SrAlSn2 in P21/m by r²SCAN -> Al–Sn nearest-neighbor distance 2.71 Å, Sr–Sn nearest-neighbor distance 3.33 Å
Ti2Sn3 in Cmce by r²SCAN -> Ti–Sn nearest-neighbor distance 2.78 Å